ωB97X-D3(BJ) gives gaseous BOF2 (name: difluorooxoboron) a mode 1 harmonic frequency (6 modes sorted low to high) of 379 cm^-1, a mode 2 harmonic frequency (6 modes sorted low to high) of 457 cm^-1, a mode 3 harmonic frequency (6 modes sorted low to high) of 664 cm^-1, a mode 4 harmonic frequency (6 modes sorted low to high) of 880 cm^-1, a mode 5 harmonic frequency (6 modes sorted low to high) of 1443 cm^-1 and a mode 6 harmonic frequency (6 modes sorted low to high) of 1446 cm^-1.
rev-vdW-DF2 predicts that the Ir(100) slab with a single C-for-Ir substitution at 3.8 Å depth (optimized geometry has C off its nominal site) (remark: the real surface reconstructs, unlike this one) has a C z-coordinate relative to the top atoms of the clean slab (positive towards vacuum) of -3.73 angstrom, a C off-centering distance of 1.89 angstrom, a nearest-neighbor C–Ir distance of 2.02 angstrom, a net Bader charge of C of -0.51 e and a largest atomic displacement in the host lattice of 0.12 angstrom.
r2SCAN-D4//ωB97X-D3(BJ) gives gas-phase CO⁺ formation via e⁻ + Ru(CO)(PF3) → Ru(PF3) + CO⁺ + 2e⁻ (remark: not checked against measurements; a ground state's spin is unsure) a 0 K thermochemical threshold energy of 15.99 eV.
HSE06 ΔSCF on r2SCAN geometries predicts that N on As's site next to O on As's site in zinc-blende GaAs (space group F-43m) (charge +1, atom: O with 3 Ga at 2.01 to 2.02 Å, part of the defect) (remark: such values missed their lab check; one k-point can split like atoms by about 0.3 eV) has an O 1s core-level binding energy shift relative to substitutional O on the As site in charge state +1 of -0.04 eV.
RPBE + transition-state theory with a kT/h prefactor gives regular Zn–O bond near the interface between amorphous InGaZnO4 and amorphous SiO2 on top of it (0.6 Å into the amorphous SiO2 from interface 1, total charge 0, reaction: among the atoms of Zn-O + NH3, a step that breaks In-O, In-O, Zn-O, Zn-O, Zn-O, Si-N and N-H and forms In-O, Zn-N, Zn-O, Zn-N and O-H) (remark: one path at one site in one model; a more direct path may be much lower; may include a change elsewhere in the stack; not checked against measurements) a decadic logarithm of the forward rate constant in 1/s, corrected for zero-point energy, at 125 °C of -43.7, a decadic logarithm of the forward rate constant in 1/s, corrected for zero-point energy, at 400 °C of -20.3, a log10 of the ZPE-corrected reverse rate constant in s⁻¹ at 125 °C of -9.7 and a log10 of the ZPE-corrected reverse rate constant in s⁻¹ at 400 °C of -0.2.
HSE06 on r2SCAN+rVV10 geometries gives wurtzite-structure GaN with 16.7% of its cation sites occupied by Gd (zero external stress, single Ga40Gd8N48 SQS cell, lowest-lying free (unconstrained) switching path found, 48-f.u. cell) (remark: not checked against measurements) a ferroelectric switching barrier of 82.3 meV per formula unit.
HISS + one-dimensional multiphonon theory with HSE06 coupling predicts that an oxygen monovacancy in monoclinic Ga2O3 (O site type: 3 × Ga at mean 1.87 Å, spin polarization 1 μB at q = +1 and 0 μB at q = 0, metastable minimum used for q = +1) (remark: one charge is never the lowest (negative U); from an extrapolated curve; such values missed their lab check badly, and real capture can be far faster) has a direct multiphonon-emission cross section for conduction-band electron capture at room temperature, q = +1 of 3.8e-15 cm².
transition-state theory on r2SCAN+rVV10 predicts that MoF6 adsorbed on β-Si3N4(0001) with 6.0 OH and 6.0 NH per nm² (1.50 nm² cell) (remark: not checked against measurements; includes a surface proton's move; the slab has a lower form) has an Arrhenius activation energy of molecular desorption at 250 °C of 0.65 eV, a log10 of the prefactor of molecular desorption in s⁻¹ at 250 °C of 17.0, a log10 of the rate constant for non-dissociative desorption in s⁻¹ at 150 °C of 9.2, a log10 of the rate constant for non-dissociative desorption in s⁻¹ at 250 °C of 10.7, a log10 of the rate constant for non-dissociative desorption in s⁻¹ at 350 °C of 11.7 and a log10 of the rate constant for non-dissociative desorption in s⁻¹ at 450 °C of 12.4.
PBEsol on r2SCAN geometries gives vacancy-mediated migration of cobalt in CTa2 (space group P-3m1, No. 164) (occupying the Ta lattice site, associated with a missing Ta atom) (remark: the same calculation in r2SCAN missed its lab check) an activation energy of diffusion at a fixed vacancy concentration of 2.27 eV.
HSE06-D3(BJ)//r2SCAN+rVV10 predicts that the reaction O-HfCl2(OH)* + H2O → O-HfCl(OH)2* + HCl (co-reactant's ligand exchange; following O-H* + HfCl4 → O-HfCl3* + HCl and then O-HfCl3* + H2O → O-HfCl2(OH)* + HCl; the grafted Hf is bonded to one O and one OH of the surface) on α-cristobalite SiO2(101) with 4.9 single Si-OH groups per nm² (in-plane supercell area 1.63 nm²) (remark: r2SCAN+rVV10 missed its lab check on barriers) has a barrier height referenced to the adsorbed state of 1.05 eV, an apparent activation energy (TS relative to the separated reactants) of 0.20 eV, an energy barrier of the reverse surface reaction, from adsorbed products of 0.18 eV and a maximum uphill energy along the full pathway through desorption, from any state to any later one of 1.21 eV.
r2SCAN-D4//ωB97X-D3(BJ) predicts that the gas-phase dissociative electron attachment e⁻ + Mo(NCMe)2 → Mo(NCMe)⁻ + MeCN (NCMe: acetonitrile) (remark: not checked against measurements; an electronic state is unsure; a ground state's spin is unsure) has a 0 K thermochemical threshold energy of -0.28 eV.
r2SCAN + Boltzmann transport with a constant mean free path predicts that Al2NNb3 (space group P4_132, No. 213) (r2SCAN-optimized geometry) (remark: this method missed its lab check) has a 295 K ordinary Hall coeff. (low field, − for electrons, + for holes) of 13.5 ×10⁻¹⁰ m³/C.
detailed balance with unit sticking on r2SCAN+rVV10//rev-vdW-DF2 gives CH3 adsorbed on Al-terminated Al3Ti(110) (remark: the same calculation in rev-vdW-DF2 missed its lab check on binding energies) a log10 of the desorption rate constant in s⁻¹ at 200 °C of -2.4, a log10 of the desorption rate constant in s⁻¹ at 300 °C of 0.7 and a log10 of the desorption rate constant in s⁻¹ at 400 °C of 2.8.
r2SCAN gives orthorhombic Pca2_1 HfO2:Zr with Zr on 50% of cation sites and the dopants put into adjacent cation planes in turn, the planes normal to the polar phase's c axis (stress-free Hf16Zr16O64 cell, monodomain, 1 = long axis, 3 = polarization direction with fluorite as the nonpolar reference) (remark: not checked against measurements) an elastic constant C11 of 373 GPa, an elastic constant C22 of 403 GPa, an elastic constant C33 of 395 GPa, an elastic constant C23 of 130 GPa, an elastic constant C13 of 107 GPa and an elastic constant C12 of 143 GPa.
RPBE predicts that the Σ83 (735)[11-2] symmetric tilt grain boundary in rock-salt TaC (remark: not checked against measurements) has an excess energy of the grain boundary per unit area of 2.252 J m⁻².
rev-vdW-DF2 gives an ordered monolayer of the phosphonic acid C6H7O3P (R-PO(OH)2 → RPO3H* + H*, R = phenyl, H* on a surface anion) on bare (0001) surface of α-Al2O3 (2.56 molecules per square nanometre, with 1 in the computational cell) (remark: protons moved, so the layer isn't quite the equation's product; includes a rearrangement of the surface) an average number of bonds between adsorbate and surface, Nb of 3 per molecule and an average O–Al bond length (molecule–surface) of 1.82 angstrom.
r2SCAN+rVV10 predicts that a lone potassium (K) atom on free-standing monolayer h-BN with a six-atom vacancy (one ring) singly H-terminated at each of 6 rim atoms (at the saddle point for penetration through the sheet) has a sheet distortion energy (E_dist) of 1.61 eV.
optB88-vdW//r2SCAN+rVV10 predicts that the reaction MoCl5 → MoCl4* + Cl* at a full inhibitor layer of acetic acid (bound by AcOH → C2H3O2* + ½ H2; 7.6 per nm²) on bare Ru(0001) slab (in-plane cell area 1.57 nm²) (remark: not checked against measurements; the adsorbed precursor is ionized, so this holds only at about one per cell; the inhibitors move aside, over an unknown barrier) has a surface reaction barrier starting from the adsorbed state of 2.37 eV.
HISS predicts that a-InGaZnO4 with interstitial O (at a site where it rests at charge 0 as a peroxide ion, with O bonded to Ga at 1.96 Å, Zn at 2.07 Å, In at 2.38 Å, and O bonded to Ga at 2.05 Å, Ga at 2.12 Å, In at 2.38 Å, Fermi level at the conduction band minimum, against ½O2) (remark: a learned potential made the glass; not checked against measurements, and a related check on crystals missed; one site in one model; includes a lasting rearrangement of the glass) has a ΔEf (charge -2) of -2.34 eV.
rev-vdW-DF2//r2SCAN+rVV10 gives the reaction H2S(g) → S(surface) + H2(g) on initially bare Al(110), after adsorbing 2.2 S per nm² (0.90 nm² cell) (remark: r2SCAN+rVV10 missed its lab check) a cumulative average reaction energy up to this coverage, starting from zero of -1.67 eV.
r2SCAN gives a Zn atom (bonded to 4 O; 3.28 Å from the defect) at an O vacancy (charge 0; the missing O was bonded to 2 Ga and 1 Zn; nearest metals Ga at 1.4 Å, Ga at 1.6 Å, Zn at 1.7 Å, Zn at 3.3 Å and Zn at 3.4 Å) in Ga-Zn-O in the amorphous phase (Ga:Zn at. ratio 1:5) (remark: such values missed their lab check; a learned potential made the glass) an electric quadrupole interaction constant C_Q(⁶⁷Zn) of 22.6 MHz and an electric-field-gradient (EFG) asymmetry η of 0.51.
HSE06 gives V_O near the m-HfO2(001)/a-SiO2 interface (0.6 Å into the amorphous SiO2 from interface 1, total charge 0, reaction: the O vacancy + H2 → 2 H on its cations) (remark: one path at one site in one model; a lower spin state wasn't relaxed; not checked against measurements) an energy at the top of the minimum-energy path relative to the unreacted neutral site and isolated H2 of 2.19 eV.
ωB97M-V//ωB97X-D3(BJ) gives the gas-phase dissociation NiH⁺ → Ni + H⁺ (remark: not checked against measurements; the double hybrid and the other functionals disagree) an energy change on dissociation at 0 K of 7.83 eV.
r2SCAN predicts that an In atom (bonded to 6 O; 3.77 Å from the defect) at an O vacancy (charge 0; the missing O was bonded to 2 In and 2 Ga; nearest metals In at 1.9 Å, Ga at 2.2 Å, In at 2.3 Å, Ga at 2.4 Å and In at 2.9 Å) in amorphous indium gallium zinc oxide with an atomic ratio of In:Ga:Zn = 3:2:1 (remark: not checked against measurements; a learned potential made the glass; with the core hole its sign may differ) has an initial-state In 1s core-level shift (CLS) from the mean In binding energy in the defect-free film of 0.15 eV and an initial-state chemical shift of the In 1s XPS binding energy from the same atom's defect-free value of -0.05 eV.